Computed values

| formula | symmetry | case | method | result |
|---|---|---|---|---|
| monoclinic GePdSiV | Pm, no. 6 | constrained to the PdNiGeSi lattice | GGA-PBE | N(E) within ~0.2 eV of E_F 0.591 states/eV per atom |
| Cd3BN3 | P4/mmm | +1% uniaxial strain along [100] | rev-vdW-DF2 | N(E) within ~0.2 eV of E_F 0.083 states/eV per atom |
| cubic CLuRu3 | Pm-3m, no. 221 | ε_biax = +1.2% in the (110) plane | r2SCAN+SOC | N(E) within ~0.2 eV of E_F 0.610 states/eV per atom |
| TbAl4 | Imma | - | r2SCAN+D3(BJ) | N(E) within ~0.2 eV of E_F 0.556 states/eV per atom; spin polarization near the Fermi level -50.99 %; maximum local spin moment 6.056 μB |